| formula | symmetry | case | method | remark | result |
|---|---|---|---|---|---|
| BaCu2V2O8 | I-42d, no. 122 | face: (1 0 0) | r2SCAN+U | - | oxygen evolution overpotential η 1.41 V; ΔG(OH* → O*) 0.99 eV; Gibbs free energy of OH adsorption -1.09 eV |
| tetragonal ZrO2 | - | - | r²SCAN | - | electron polaron level depth (E_CBM − ε_pol) 0.91 eV; energy gain on self-trapping of an excess electron 0.13 eV; self-trapping energy of a metal- or metalloid-centered electron polaron 0.13 eV |
| CaSnBr4 | C2/m | - | rev-vdW-DF2 | - | ρ 3.99 g/cm^3; signed distance to the hull of all other phases (positive above) 10 meV/atom |
| ordered Cd0.5Zn0.5Se | P-4m2, no. 115 | (210) face | r²SCAN | - | E_surf 0.5 J/m^2 |
| Zr3O4Te2 | I4/mmm, no. 139 | neutral O vacancy (VO) | r²SCAN | - | net moment change per monovacancy (ΔM_vac) 0.00 μ_B |
| AgZn2InO4 | I-42m | (102) surface | r²SCAN | - | E_surf 1.0 J/m^2 |
| K3CdB5O10 | P2_1/c, no. 14 | - | HSE06 | - | theoretical electronic band gap 5.7 eV |
| BaCdBi2 | I4/mmm, no. 139 | face: (0 0 1) | r2SCAN, with faces that a learned potential relaxed and DFT didn't | - | E_form of a 5 nm particle from MLFF-relaxed slabs not re-relaxed in DFT -0.513 eV per atom |
| KBaBiO4 | P4/nmm | - | r2SCAN+rVV10 | - | formation energy -1.9 eV per atom |
| Zr3Mn2Ni4 | P-1, no. 2 | - | r²SCAN | - | energy cost of the most favourable interchange of two atoms of different species -0.08 eV |
| AgGaTeSe | Cc, no. 9 | carriers: holes | HSE06 | - | minimum effective mass of holes over all directions at the HSE06 level 0.24 mₑ; largest principal hole effective mass (HSE06) 0.62 mₑ; assured hole DOS mass m_dh calculated with the HSE06 hybrid functional 0.40 mₑ; N_v*K* for holes (HSE06) 1.0; assured p-type complexity factor at the HSE06 level 1.0; HSE06 minimum direct VB1–VB2 splitting near the VBM 0.14 eV |
| Lu4Ni2PbGe4 | C2/m, no. 12 | (40-1) face, spin-restricted | r²SCAN | - | E_surf 1.1 J/m^2 |
| TlBa8Cr7F40 | P1, no. 1 | - | r2SCAN+U | the magnetic order is undecided | net spin moment 0.1 μB per atom |
| Ti2Mn3Si | P63/mmc | (11-23) surface | r²SCAN | - | E_surf 2.3 J/m^2 |
| Gd4Mo4O11 | Pbam | - | r²SCAN | - | elastic shear modulus 72 GPa; modulus of elasticity 191 GPa |
| SrYPd2 | P2_1/m, no. 11 | - | r2SCAN+rVV10 | - | ρ 6.64 g/cm^3; signed distance to the hull of all other phases (positive above) 7 meV/atom; cohesive energy 4.54 eV per atom; density of states at the Fermi level 0.53 per eV per atom |
| Cu3NbSe4 | I-42m, no. 121 | - | r²SCAN | - | elastic shear modulus 16 GPa; modulus of elasticity 45 GPa |
| SrRu2Ge2 | I4/mmm | - | r²SCAN | - | net spin moment 0.0 μB per atom |
| Ra3Sn2S7 | P2_1/c, no. 14 | - | r2SCAN+rVV10 | - | net spin moment 0.0 μB per atom |
| MgZrO3 | R-3, no. 148 | - | HSE06 | - | net spin moment 0.0 μB per atom |
| CaCu2O3 | Pmmn | - | r2SCAN+rVV10 | - | formation energy -1.6 eV per atom |
| Ba3NiTa2O9 | P-3m1, no. 164 | neutral O vacancy (VO), O-rich limit | r2SCAN+U | - | E_form 6.4 eV |
| calcite-type GaBO3 | R-3c | no spin | HSE06 | - | theoretical direct gap E_g^dir 6.25 eV; ρ 4.98 g/cm^3 |
| Cu2InBSe4 | I-4, no. 82 | - | an optimally tuned hybrid (PBE-based) | - | tuned amount of Fock exchange in the short range 25.2 %; WF spread Ω for the orbital used to tune the hybrid 4.94 Å² |